{"formula": "orthorhombic Ag₃Au", "sg": "Pmmm", "xc": "DFT (r2SCAN)", "Fermi-level density of states g(E_F) in the presence of SOC [per eV per atom]": 0.27}
{"formula": "orthorhombic Hf₆Ru₅Rh", "sg": "Immm", "xc": "DFT (r2SCAN)", "Fermi-level density of states g(E_F) in the presence of SOC [per eV per atom]": 0.37, "SOC-corrected cohesive energy [eV atom⁻¹]": 6.86}
{"formula": "tetragonal MnPt₁₅Zn₄", "sg": "P4/mmm", "xc": "DFT (r2SCAN)", "Fermi-level density of states g(E_F) in the presence of SOC [per eV per atom]": 0.87, "SOC-corrected cohesive energy [eV atom⁻¹]": 4.69}
{"formula": "tetragonal TiFePt₁₄", "sg": "P4/mmm", "xc": "DFT (r2SCAN)", "Fermi-level density of states g(E_F) in the presence of SOC [per eV per atom]": 1.04, "SOC-corrected cohesive energy [eV atom⁻¹]": 5.39}
{"formula": "rhombohedral Co₃NiSb₁₂", "sg": "R3̄", "xc": "DFT (r2SCAN)", "Fermi-level density of states g(E_F) in the presence of SOC [per eV per atom]": 0.30}
{"formula": "Ba2Rh3Sn5", "sg": "Ibam", "xc": "DFT (r2SCAN)", "Fermi-level density of states g(E_F) in the presence of SOC [per eV per atom]": 0.56}
{"formula": "Mg13Ir", "sg": "C2/m", "xc": "DFT (r2SCAN)", "Fermi-level density of states g(E_F) in the presence of SOC [per eV per atom]": 0.31, "SOC-corrected cohesive energy [eV atom⁻¹]": 2.15}
{"formula": "monoclinic Am₂TaVO₆", "sg": "P2₁/c", "xc": "r2SCAN+U", "Fermi-level density of states g(E_F) in the presence of SOC [per eV per atom]": 0.91}